Simulation summary

At the WC level, Zn<sub>5</sub>Ag in Cmmm, #65 shows a computed band gap of 0.00 eV.

In the lab, unstrained ZnS (phase not stated) shows a band gap of 3.67 eV. At the HSE06 level, 15R-zinc sulfide (+1.5% strain applied along the [0001] axis) shows a computed band gap of 3.26 eV.

When SiSe2 (phase not stated) is measured, the band gap is 2.4 eV. According to LDA, silicon diselenide (SiSe<sub>2</sub>) in C2, #5 has a computed band gap of 1.99 eV.

At the LDA level, Ni<sub>3</sub>Ir<sub>5</sub> in Cmmm, #65 shows a computed band gap of 0.00 eV.

At the PBEsol level, TiPt7 in I4/mmm (+1% biaxial strain in the (001) plane) shows a computed band gap of 0.00 eV.

At the r2SCAN level, TaV2C2 in Immm shows a computed band gap of 0.00 eV.

According to r2SCAN, NiIn<sub>2</sub>Co<sub>5</sub> in R3m, #160 (-1% (10-10) biaxial strain) has a computed band gap of 0.00 eV.

At the PBEsol+DMFT level, Ga<sub>2</sub>CoZr in Cmcm, #63 shows a computed band gap of 0.00 eV.